monoclinic Ba2LaNbO6 (space group C2/m), (001) biaxial strain, ε_∥ = -3.6%, ε_⊥ = 0 by PET-OMAD-S (machine-learned potential) (remark: without LO-TO splitting) → top optical phonon 779 cm⁻¹